[DFT-PBEsol] NbPd6Zn (P4/mmm, #123), neutral Zn vacancy, 32-atom cell, from the pure elements: E_f = 2.81 eV
[MS-B86bl] TiCo2B4 (Immm, #71), neutral B vacancy (3-fold site), 35-atom cell, from the pure elements (remark: doubtful: it includes the strain energy of another functional's geometry): E_f = 2.49 eV
[MACE-MPA-0 (machine-learned potential)] CoNi4Si10 (C2/m, #12), neutral Co-on-Si antisite defect (site 3 of 5), 45-atom cell, from the pure elements: E_f = -0.07 eV
[r²SCAN+D3(BJ)] In2S5 (Cc, #9), neutral native S interstitial, 28-atom cell, In-rich (remark: doubtful: it includes the strain energy of another functional's geometry): E_f = 2.03 eV
[optPBE-vdW] LaIr2Ga2 (P4/nmm, #129), neutral Ir vacancy (4-fold site), 30-atom cell, from the pure elements (remark: doubtful: it includes the strain energy of another functional's geometry): E_f = 1.24 eV
[PET-OMat-S+D3(BJ) (machine-learned potential)] Ti2HgBr4 (C2/m, #12), neutral Hg-on-Ti antisite defect, 28-atom cell, from the pure elements: E_f = 2.69 eV
[DFT-HSE06] La4SbSe2S (Imma, #74), neutral Sb vacancy, 32-atom cell, from the pure elements (remark: doubtful: it includes the strain energy of another functional's geometry): E_f = 3.39 eV
[DFT-HSE06] ScIr6Si4 (P-6m2), neutral Ir vacancy (4-fold site), 33-atom cell, from the pure elements (remark: doubtful: it includes the strain energy of another functional's geometry): E_f = 1.97 eV